Calculated properties

Task: estimate the DFT (r2SCAN) result for a L21 TaCo₂Ga(110) slab (film 8.3 angstroms in thickness).
Answer: DOS near EF (about ±0.2 eV) 0.521 states/eV per atom, near-EF spin polarization 7.24 % and maximum spin magnetic moment on a single atom 1.069 μ_B

Task: estimate the DFT (r2SCAN) result for a MgLaAgIn(110) slab [F-43m] (film 7.7 angstroms in thickness).
Answer: DOS near EF (about ±0.2 eV) 0.500 states/eV per atom

Q: What does DFT-PBEsol give for ZrRuFeSn [F-43m]?
A: The DOS near EF (about ±0.2 eV) is 0.173 states/eV per atom, the mean Fermi velocity ⟨vF⟩ is 2.067 10⁵ m/s, the arithmetic mean of the Voigt and Reuss shear moduli is 103.0 GPa, the polycrystalline Young's modulus (Hill) is 263.6 GPa, the single-crystal elastic constant C11 is 337.9 GPa and the single-crystal elastic constant C12 is 130.9 GPa.

Task: estimate the DFT-PBEsol result for a (100) film of Co3PtPd2 (about 11 Å thick (on the ordered crystal's own axes), with Cu for the outermost Pd).
Answer: DOS near EF (about ±0.2 eV) 1.072 states/eV per atom, near-EF spin polarization -69.95 % and maximum spin magnetic moment on a single atom 1.910 μ_B

Q: What does GAM give for a V₃Ir(110) slab [Fm-3m] (film 4.2 angstroms in thickness)?
A: The DOS near EF (about ±0.2 eV) is 1.146 states/eV per atom.

Q: What does hybrid DFT (HSE06) give for an AgAl₃(110) slab [P4/nmm] (film 10.2 angstroms in thickness)?
A: The DOS near EF (about ±0.2 eV) is 0.386 states/eV per atom.

Q: What does DFT (r2SCAN) give for a HfWO₄(100) slab [P4/nmm] (film 5.3 angstroms in thickness) (remark: doubtful: the cells may differ in a second way, such as a distortion that only some of them made, so their differences needn't come from the stated change)?
A: The DOS near EF (about ±0.2 eV) is 0.531 states/eV per atom.

Task: estimate the TM result for a La₂AlSi(110) slab [P2₁/m] (film 10.0 angstroms in thickness).
Answer: DOS near EF (about ±0.2 eV) 0.726 states/eV per atom

Task: estimate the DFT-PBEsol result for SrTiSn3 [P63/mmc].
Answer: DOS near EF (about ±0.2 eV) 0.657 states/eV per atom, arithmetic mean of the Voigt and Reuss shear moduli 27.72 GPa, polycrystalline Young's modulus (Hill) 72.40 GPa, single-crystal elastic constant C11 104.5 GPa, single-crystal elastic constant C12 56.21 GPa and single-crystal elastic constant C13 37.68 GPa

Q: What does AM05 give for a Mg₂PtSn(11-20) slab [P6₃/mmc] (film 11.5 angstroms in thickness) (remark: doubtful)?
A: The DOS near EF (about ±0.2 eV) is 0.273 states/eV per atom.

Task: estimate the DFT (r2SCAN) result for a Ba₄PdAu(001) slab [C2/c] (film 12.7 angstroms in thickness).
Answer: DOS near EF (about ±0.2 eV) 0.852 states/eV per atom

Task: estimate the SOGGA result for a WRh₃(100) slab [I4/mmm] (film 9.5 angstroms in thickness).
Answer: DOS near EF (about ±0.2 eV) 0.909 states/eV per atom

Task: estimate the DFT (r2SCAN) result for a (100) film of PdAuAg (approximately 9 Å thick, indexed in the unit cell of the ordered structure).
Answer: DOS near EF (about ±0.2 eV) 0.335 states/eV per atom

Task: estimate the HISS result for a LaRhGe₂(001) slab [Cmcm] (film 6.5 angstroms in thickness).
Answer: DOS near EF (about ±0.2 eV) 0.382 states/eV per atom

Task: estimate the DFT-PBEsol result for YSi2 [P6/mmm].
Answer: DOS near EF (about ±0.2 eV) 0.618 states/eV per atom and mean Fermi velocity ⟨vF⟩ 6.535 10⁵ m/s

Task: estimate the hybrid DFT (HSE06) result for a La₂CoPtGe₄(010) slab [Amm2] (film 4.3 angstroms in thickness).
Answer: DOS near EF (about ±0.2 eV) 0.426 states/eV per atom